Simulation summary

monoclinic Se2O in C2 was studied in HSE06+D3, where its ⟨dNN⟩ (O site, 2-fold coordination) equals 1.843 angstrom.
monoclinic KSbO2 in C2/c was studied in DFT (r2SCAN), where its ⟨dNN⟩ (O site, 2-fold coordination) equals 2.082 angstrom.